bare copper(111), MoCl5 adsorbed on a full inhibitor layer of pyridine (bound by pyridine → C5H4N* + ½ H2; 4.7 per nm²), 1.48 nm² cell
functional: transition-state theory on r²SCAN+rVV10
remark: not checked against measurements; each molecule is taken to wait as the bound ion; the adsorbed precursor is ionized, so this holds only at about one per cell; with estimated vibrations
activation energy for molecular desorption from the Arrhenius equation at 400 °C: 2.37 eV
log10 of the prefactor of molecular desorption in s⁻¹ at 400 °C: 16.8
lg(k_des/s⁻¹), molecular desorption, T = 250 °C: -6.0
lg(k_des/s⁻¹), molecular desorption, T = 400 °C: -0.9
lg(k_des/s⁻¹), molecular desorption, T = 550 °C: 2.3

a-SiO2 (4.1 OH/nm²), tetrakis(dimethylamido)molybdenum adsorbed, 1.45 nm² cell
functional: transition-state theory on ωB97M-V//r²SCAN+rVV10
remark: not checked against measurements; one patch of a glass that a learned potential made; the slab has a lower form
activation energy for molecular desorption from the Arrhenius equation at 250 °C: 1.22 eV
lg(k_des/s⁻¹), molecular desorption, T = 150 °C: 5.1
lg(k_des/s⁻¹), molecular desorption, T = 250 °C: 7.9
lg(k_des/s⁻¹), molecular desorption, T = 350 °C: 9.8
lg(k_des/s⁻¹), molecular desorption, T = 450 °C: 11.1

bare tungsten(110), HfCl4 adsorbed on a full inhibitor layer of butanoic acid (bound by nPrCOOH → C4H7O* + O* + ½ H2; 4.0 per nm²), 1.48 nm² cell
functional: transition-state theory on optB88-vdW//r²SCAN+rVV10
remark: not checked against measurements; with estimated vibrations
activation energy for molecular desorption from the Arrhenius equation at 250 °C: 1.03 eV
lg(k_des/s⁻¹), molecular desorption, T = 150 °C: 5.5
lg(k_des/s⁻¹), molecular desorption, T = 250 °C: 7.8
lg(k_des/s⁻¹), molecular desorption, T = 350 °C: 9.4

a-HfO2 (6.7 OH/nm²), methanethiol adsorbed, 1.19 nm² cell
functional: transition-state theory on ωB97M-V//r²SCAN+rVV10
remark: not checked against measurements; one patch of a glass that a learned potential made
activation energy for molecular desorption from the Arrhenius equation at 250 °C: 0.77 eV
lg(k_des/s⁻¹), molecular desorption, T = 150 °C: 7.2
lg(k_des/s⁻¹), molecular desorption, T = 250 °C: 8.9
lg(k_des/s⁻¹), molecular desorption, T = 350 °C: 10.1
lg(k_des/s⁻¹), molecular desorption, T = 450 °C: 11.0

bare ruthenium(0001), (cyclopentadienyl)tris(dimethylamido)hafnium adsorbed on a full inhibitor layer of CF3COOH (bound by CF3COOH → C2O2F3* + ½ H2; 6.3 per nm²), 1.57 nm² cell
functional: transition-state theory on optB88-vdW//r²SCAN+rVV10
remark: not checked against measurements; the adsorbed precursor is ionized, so this holds only at about one per cell; with estimated vibrations
activation energy for molecular desorption from the Arrhenius equation at 250 °C: 0.98 eV
lg(k_des/s⁻¹), molecular desorption, T = 150 °C: 7.4
lg(k_des/s⁻¹), molecular desorption, T = 250 °C: 9.6
lg(k_des/s⁻¹), molecular desorption, T = 350 °C: 11.1

amorphous Si3N4 with 4.3 NH2 and 4.3 NH per 100 Å² of surface, p-toluidine adsorbed, 1.16 nm² cell
functional: transition-state theory on optB88-vdW//r²SCAN+rVV10
remark: not checked against measurements; one patch of a glass that a learned potential made; the slab has a lower form
activation energy for molecular desorption from the Arrhenius equation at 250 °C: 0.87 eV
lg(k_des/s⁻¹), molecular desorption, T = 150 °C: 7.6
lg(k_des/s⁻¹), molecular desorption, T = 250 °C: 9.6
lg(k_des/s⁻¹), molecular desorption, T = 350 °C: 10.9
lg(k_des/s⁻¹), molecular desorption, T = 450 °C: 11.8

Cu2O(100) with bridging OH at an areal density of 5.6/nm², standing in for copper's native oxide, MoCl5 adsorbed on a full inhibitor layer of aniline (bound by aniline + OH* → C6H6N* + H2O; 4.2 per nm²), 1.43 nm² cell
functional: transition-state theory on optB88-vdW//r²SCAN+rVV10
remark: not checked against measurements; the adsorbed precursor is ionized, so this holds only at about one per cell; with estimated vibrations
activation energy for molecular desorption from the Arrhenius equation at 400 °C: 0.84 eV
lg(k_des/s⁻¹), molecular desorption, T = 250 °C: 8.4
lg(k_des/s⁻¹), molecular desorption, T = 400 °C: 10.2
lg(k_des/s⁻¹), molecular desorption, T = 550 °C: 11.4

bare molybdenum(110), MoO2Br2 adsorbed, 1.12 nm² cell
functional: transition-state theory on r²SCAN+rVV10
remark: the adsorbed molecule has a nearly broken bond
activation energy for molecular desorption from the Arrhenius equation at 250 °C: 5.58 eV
log10 of the prefactor of molecular desorption in s⁻¹ at 250 °C: 18.3
lg(k_des/s⁻¹), molecular desorption, T = 150 °C: -48.2
lg(k_des/s⁻¹), molecular desorption, T = 250 °C: -35.5
lg(k_des/s⁻¹), molecular desorption, T = 350 °C: -26.9
lg(k_des/s⁻¹), molecular desorption, T = 450 °C: -20.7

a-Al2O3 (7.2 OH/nm²), hexafluoroacetylacetone (enol) adsorbed, 1.11 nm² cell
functional: transition-state theory on ωB97M-V//r²SCAN+rVV10
remark: not checked against measurements; one patch of a glass that a learned potential made; the slab has a lower form
activation energy for molecular desorption from the Arrhenius equation at 250 °C: 1.22 eV
lg(k_des/s⁻¹), molecular desorption, T = 150 °C: 4.5
lg(k_des/s⁻¹), molecular desorption, T = 250 °C: 7.3
lg(k_des/s⁻¹), molecular desorption, T = 350 °C: 9.2
lg(k_des/s⁻¹), molecular desorption, T = 450 °C: 10.5

a-Si2N2O (NH2: 1.7 nm⁻², OH: 3.4 nm⁻², NH: 3.4 nm⁻²), HfCl4 adsorbed on a full inhibitor layer of (dimethylamino)trimethylsilane (bound by SiMe3(NMe2) + H* → SiC3H9* + C2H7N; 2.5 per nm²), less one molecule per cell,, 1.18 nm² cell
functional: transition-state theory on ωB97M-V//r²SCAN+rVV10
remark: not checked against measurements; one patch of a glass that a learned potential made; the slab has a lower form; with estimated vibrations
activation energy for molecular desorption from the Arrhenius equation at 250 °C: 1.23 eV
lg(k_des/s⁻¹), molecular desorption, T = 150 °C: 3.8
lg(k_des/s⁻¹), molecular desorption, T = 250 °C: 6.6
lg(k_des/s⁻¹), molecular desorption, T = 350 °C: 8.5

hydroxylated m-ZrO2(-111) surface (4.5 bridging OH/nm²), H2O adsorbed on a full inhibitor layer of butanal (bound by butanal + H* → C4H9O*; 3.0 per nm²), 1.33 nm² cell
functional: transition-state theory on optB88-vdW//r²SCAN+rVV10
remark: r2SCAN+rVV10 missed its lab check on layers' densities and losses
activation energy for molecular desorption from the Arrhenius equation at 250 °C: 1.14 eV
lg(k_des/s⁻¹), molecular desorption, T = 150 °C: 3.3
lg(k_des/s⁻¹), molecular desorption, T = 250 °C: 5.9
lg(k_des/s⁻¹), molecular desorption, T = 350 °C: 7.6
lg(k_des/s⁻¹), molecular desorption, T = 450 °C: 8.9

TiN (100), bare, MoO2Cl2 adsorbed on a full inhibitor layer of ethanol (bound by EtOH → C2H5O* + ½ H2; 6.7 per nm²), less one molecule per cell,, 1.78 nm² cell
functional: transition-state theory on r²SCAN+rVV10
remark: not checked against measurements; with estimated vibrations
activation energy for molecular desorption from the Arrhenius equation at 400 °C: 4.00 eV
log10 of the prefactor of molecular desorption in s⁻¹ at 400 °C: 19.1
lg(k_des/s⁻¹), molecular desorption, T = 250 °C: -19.5
lg(k_des/s⁻¹), molecular desorption, T = 400 °C: -10.9
lg(k_des/s⁻¹), molecular desorption, T = 550 °C: -5.4

a-TiO2 (4.1 OH/nm²), MoO2Cl2 adsorbed on a full inhibitor layer of trimethoxy(propyl)silane (bound by Si(nPr)(OMe)3 + H* → SiC5H13O2* + CH4O; 2.0 per nm²), 1.46 nm² cell
functional: transition-state theory on ωB97M-V//r²SCAN+rVV10
remark: not checked against measurements; one patch of a glass that a learned potential made; with estimated vibrations
activation energy for molecular desorption from the Arrhenius equation at 400 °C: 1.35 eV
lg(k_des/s⁻¹), molecular desorption, T = 250 °C: 4.8
lg(k_des/s⁻¹), molecular desorption, T = 400 °C: 7.7
lg(k_des/s⁻¹), molecular desorption, T = 550 °C: 9.6